Calculated properties

[r2SCAN] monoclinic Ti-Nb-Al compound Ti6NbAl5 (space group P2/m), at 12 GPa: distance from Nb to its farthest first-shell neighbor = 2.913 Å, ΔV/V = -7.909 %
[r2SCAN] orthorhombic Nb-W-Mo compound Nb3W3Mo2 (space group Cmm2), +2% uniaxial strain along [100]: distance from Nb to its farthest first-shell neighbor = 3.317 Å, average lateral strain = -0.556 %
[r2SCAN] orthorhombic niobium tin carbide Nb3SnC (space group Cmcm), +3% biaxial strain in the (100) plane: distance from Nb to its farthest first-shell neighbor = 2.244 Å, strain component in the direction normal to (100) = -3.658 %
[r2SCAN] monoclinic iron(III) niobate (space group P2/c), -2% biaxial strain in the (001) plane: distance from Nb to its farthest first-shell neighbor = 2.132 Å, strain component in the direction normal to (001) = 1.780 %
[r2SCAN] Nb12InAl3 (space group Pmmm), -0.75% uniaxial strain along [010]: distance from Nb to its farthest first-shell neighbor = 3.268 Å, average lateral strain = 0.251 %
[HSE06] Y3NbO7 (space group Cmcm): distance from Nb to its farthest first-shell neighbor = 1.966 Å
[r2SCAN] orthorhombic tantalum niobium phosphide TaNb5P6 (space group Amm2), -3% biaxial strain in the (100) plane: distance from Nb to its farthest first-shell neighbor = 2.524 Å, strain component in the direction normal to (100) = 2.182 %
[r2SCAN] monoclinic niobium ruthenium oxide NbRu3O8 (space group C2/m), at 20 GPa: distance from Nb to its farthest first-shell neighbor = 1.969 Å, ΔV/V = -7.402 %
[r2SCAN+D3(BJ)] monoclinic hafnium niobium tin sulfide Hf2NbSnS8 (space group P2/m), -2% uniaxial strain along [001]: distance from Nb to its farthest first-shell neighbor = 2.495 Å, average lateral strain = 0.458 %
[r2SCAN] orthorhombic Ta-Nb-Pd compound TaNbPd4 (space group Cmmm), -2% biaxial strain in the (001) plane: distance from Nb to its farthest first-shell neighbor = 2.774 Å, strain component in the direction normal to (001) = 1.379 %
[r2SCAN] monoclinic strontium magnesium niobium oxide Sr2MgNbO6 (space group C2/m), -1.5% biaxial strain in the (001) plane: distance from Nb to its farthest first-shell neighbor = 1.969 Å, strain component in the direction normal to (001) = 1.163 %
[HSE06] CaNb2S6 (space group C2/m), -3% uniaxial strain along [100]: distance from Nb to its farthest first-shell neighbor = 2.790 Å, average lateral strain = 1.098 %